{"formula": "Co2AgSb4", "sg": "#166", "xc": "DFT-r2SCAN", "elastic constant C33 [GPa]": 130.3, "elastic constant C44 [GPa]": 38.13, "Poisson's ratio (Hill average)": 0.349, "longitudinal speed of sound in a polycrystal [km/s]": 4.060, "transverse speed of sound in a polycrystal [km/s]": 1.953, "elastic Debye temperature [K]": 240.3}